| compound | case | method | remark | etch product desorption energy [eV] |
|---|---|---|---|---|
| fluorinated α-Al₂O₃ (0001) surface with an F coverage of 10.2 nm⁻² | reaction AlCl3* → Al vacancy + AlCl3(g) at a top Al atom (originally bonded to 3 F and 3 O), rebuilt surface structure, A_cell = 1.37 nm² | HSE06-D3(BJ)//r²SCAN+rVV10 | not checked against measurements; a state may be metastable; the starting site has a lower form; the surface has many rebuilt forms, and lower ones may exist | 4.47 |